Q: What does r²SCAN ΔSCF on r²SCAN+rVV10 geometries give for a surface Al atom (bonded to F and 3 O, and to N of the adsorbate; 1.6 Å below the adsorbate-free surface's top heavy atom) beside intact adsorbed SiH(NMe2)3 on amorphous Al2O3 with 7.2 F atoms/nm² (adsorbed at an areal density of 0.90/nm²) (remark: its lab check passed, but had no case like this; one small patch, and a learned potential made the glass; the surface is metastable, as it has a lower form)?
A: The E_B(Al 2p3/2) − E_B(substrate Al 2p3/2) is 0.38 eV, the initial-state Al 2p3/2 chemical shift referenced to the substrate signal is 0.44 eV and the Al 2p3/2 core-level shift from the substrate line (final-state part only) is -0.06 eV.